Computed values

r2SCAN meta-GGA predicts that Al2 As2 Sr1 in P2/m, No. 10 has an average Sr Bader charge of 1.44 e and an average As Bader charge of -2.09 e. r2SCAN meta-GGA gives Ta4 Ti4 W3 in C2/m, No. 12 a theoretical E$_g$ of 0.00 eV. r2SCAN meta-GGA predicts that Co5 Ir4 in I4/mmm, No. 139 has an elastic constant C$_{11}$ of 480 GPa, an elastic constant C$_{12}$ of 109 GPa, an elastic constant C$_{13}$ of 216 GPa, an elastic constant C$_{33}$ of 361 GPa, an elastic constant C$_{44}$ of 173 GPa and an elastic constant C$_{66}$ of 72.9 GPa. r2SCAN meta-GGA predicts that Ti2Zn5Si in Pbam has a Ti–Si nearest-neighbor distance of 2.58 angstrom and a closest Zn–Zn contact distance of 2.64 angstrom. r2SCAN meta-GGA predicts that Cs3 F10 O1 Re2 in I4/mmm, No. 139 has a net magnetization of 0.00 μ_B/atom. r2SCAN shifted to the HSE06 gap predicts that ordered LiGe$_{0.5}$Si$_{0.5}$S$_2$ in Pmn2$_1$, No. 31 has a refractive index n$_a$ at 589 nm of 3.13, a refractive index n$_b$ at 589 nm of 2.37 and a RI at 589 nm (along c) of 2.50. r2SCAN meta-GGA predicts that Ni2 Sb1 Sn1 Sr1 in P4/nmm, No. 129 has an unscreened intraband plasma energy of 4.59 eV, a minimum Drude plasma frequency over polarization directions of 4.17 eV, a lowest plasmon energy of 14.04 eV, a Q$_{LSP}$ (−ε′/ε″) at 633 nm of 0.40, a fraction of incident sunlight absorbed by an opaque specimen of 43 % and a daylight transmittance of a 10 nm film of 47 %. r2SCAN meta-GGA gives Cs3RbTl2F9 in P-3m1 an intraband plasma frequency of 1.63 eV, a Fermi velocity v$_F$ (rms) of 4.32 ×10⁵ m/s, a figure of merit ρ$_{0λ}$ of 79.7 ×10⁻¹⁶ Ω m², a minimum plasma energy ħω_p of 0.12 eV, a ħω_p (max) of 2.00 eV and a ρ$_{0λ}$ along the best axis of 53.3 ×10⁻¹⁶ Ω m². r2SCAN meta-GGA gives CeNiZn in P-62m a shear modulus μ of 31.2 GPa, a Young's modulus of 83.5 GPa, a lateral contraction ratio ν of 0.34, a mass per unit volume of 8.12 g/cm³, a hydrostatic bulk modulus of 84.8 GPa and a universal anisotropy index A^U of 0.82. r2SCAN+rVV10 predicts that LiAcCl4 in I41/a has an E$_f$ of -2.65 eV atom⁻¹. r2SCAN meta-GGA predicts that Hf2 Pd1 Pt1 Sn2 in Pm, No. 6 has a mean Bader atomic volume of hafnium of 15.1 Å^3, a mean Bader atomic volume of palladium of 23.3 Å^3, a mean Bader atomic volume of platinum of 26.7 Å^3 and a mean Bader atomic volume of tin of 23.5 Å^3. r2SCAN meta-GGA predicts that Ag1 Ca4 Cu1 in C2/c, No. 15 has a principal component of the electric field gradient at the copper site of 1.88 ×10²¹ V/m², a η$_Q$(Cu) of 0.59, a Cu quadrupolar coupling constant C$_Q$ (absolute value) of 9.98 MHz, a highest-frequency Cu NQR line of 5.27 MHz, a principal component of the electric field gradient at the silver site of 1.23 ×10²¹ V/m² and a η$_Q$(Ag) of 0.21. r2SCAN+rVV10 gives Cl3 Ho1 Nd1 in C2/m, No. 12 (remark: 4f levels left out) a theoretical direct band gap of 0.81 eV. r2SCAN meta-GGA predicts that the 119Sn Mössbauer spectrum of MgRuSn in Imma has a Sn isomer shift relative to CaSnO$_3$ or SnO$_2$ of 1.76 mm/s, a quadrupole splitting ΔE$_Q$ of Sn of -2.90 mm/s, a principal component of the electric field gradient at the tin site of 34.6 ×10²¹ V/m² and a η$_Q$(Sn) of 0.23. r2SCAN+rVV10 predicts that Np1 Sb1 in Fm-3m, No. 225 has a Np-site μ$_{spin}$ magnitude (incl. SOC) of 3.61 μB and a total spin magnetization with SOC of 3.82 μB per formula unit. r2SCAN + SOC gives Ti2Ni9Cu in P4/mmm an orbital magnetic moment of titanium with spins along c of -0.003 μB, an orbital magnetic moment of copper with spins along c of 0.005 μB, a local orbital moment on Ti for spin quantisation along the a axis of -0.002 μB and a local orbital moment on Cu for spin quantisation along the a axis of 0.004 μB. r2SCAN meta-GGA predicts that La1 S6 Y3 in P2$_1$/m, No. 11 has a mean Bader atomic volume of lanthanum of 20.7 Å^3, a mean Bader atomic volume of yttrium of 14.6 Å^3 and a mean Bader atomic volume of sulfur of 29.5 Å^3. r2SCAN+rVV10 predicts that As1 Pd1 Se3 in P2$_1$/m, No. 11 has a CIELAB lightness of 79, a CIELAB a* of -1, a colour coordinate b* of 0.00 and a C* value in CIELAB color space of 1. r2SCAN meta-GGA predicts that ordered Ba$_{0.5}$Ca$_{1.5}$Ga in Cmmm, No. 65 has a net magnetization of 0.00 μ_B/atom. r2SCAN meta-GGA predicts that B-V2O5 in C2/c has a shear modulus μ of 64.7 GPa, a Young's modulus of 167 GPa, a lateral contraction ratio ν of 0.29, a mass per unit volume of 4.23 g/cm³, a hydrostatic bulk modulus of 123 GPa and a universal anisotropy index A^U of 0.91. When V2O5 (Pmmn) is measured, the density is 3370 kg/m³ (298 K) and the bulk modulus is 50 GPa. r2SCAN+rVV10 predicts that Pd1 Pt3 Se8 in R-3m, No. 166 has an average Pd Bader charge of 0.32 e, an average Pt Bader charge of 0.18 e and an average Se Bader charge of -0.11 e. r2SCAN meta-GGA predicts that Ru1 Ta2 Zr2 in I4/mmm, No. 139 has a principal component of the electric field gradient at the zirconium site of -2.39 ×10²¹ V/m², a η$_Q$(Zr) of 0.00, a Zr quadrupolar coupling constant C$_Q$ (absolute value) of 10.2 MHz, a highest-frequency Zr NQR line of 3.05 MHz, a principal component of the electric field gradient at the tantalum site of 18.8 ×10²¹ V/m² and a η$_Q$(Ta) of 0.00. r2SCAN+rVV10 gives C$_{17}$H$_{14}$ClN$_3$O$_4$ in C2/c, No. 15 an effective hole mass along the crystallographic c axis of 3.7 m_e and an effective hole mass m$_h$ along the reciprocal axis a* of 32 m_e. r2SCAN meta-GGA predicts that Ag1 Au2 Mg3 Sc2 in P-4m2, No. 115 has an interband imaginary permittivity ε″ at 0.5 eV of 47, an interband imaginary permittivity ε″ at 0.75 eV of 61, an interband imaginary permittivity ε″ at 1 eV of 33, an interband imaginary permittivity ε″ at 1.25 eV of 25, an interband imaginary permittivity ε″ at 1.5 eV of 15 and an interband imaginary permittivity ε″ at 2 eV of 10. HSE06 hybrid DFT gives Cl9 Cs3 Mn2 Rb1 in P-3m1, No. 164 a theoretical E$_g$ of 0.00 eV. r2SCAN meta-GGA gives As1 Ce1 Se1 in Pnma, No. 62 a principal component of the electric field gradient at the arsenic site of -29.9 ×10²¹ V/m², a η$_Q$(As) of 0.32, an As quadrupolar coupling constant C$_Q$ (absolute value) of 225 MHz and a highest-frequency As NQR line of 114 MHz. r2SCAN meta-GGA gives Cu2 Mn1 Se4 in Imma, No. 74 a log-log slope of magnetic moment versus volume of 0.68 and a hydrostatic bulk modulus of 65.9 GPa. r2SCAN meta-GGA predicts that Cu1 Hf1 Ni4 in F-43m, No. 216 has an E$_f$ of -0.35 eV atom⁻¹. HSE06 hybrid DFT gives C$_{20}$H$_{18}$I$_2$N$_2$O$_6$Pd in P-1, No. 2 a theoretical E$_g$ of 2.93 eV. r2SCAN meta-GGA predicts that Nd2Co3Ga9 in Cmcm has an average volume per atom of 16.0 Å^3/atom. r2SCAN meta-GGA predicts that Cu6 Ga1 Ge1 in P-6m2, No. 187 has a spectral reflectance R(λ) at 450 nm of 53 %, a spectral reflectance R(λ) at 550 nm of 64 %, a spectral reflectance R(λ) at 633 nm of 54 % and a spectral reflectance R(λ) at 650 nm of 54 %. r2SCAN meta-GGA predicts that As1 Hf1 Mn1 in Pnma, No. 62 has an E$_f$ of -0.76 eV atom⁻¹.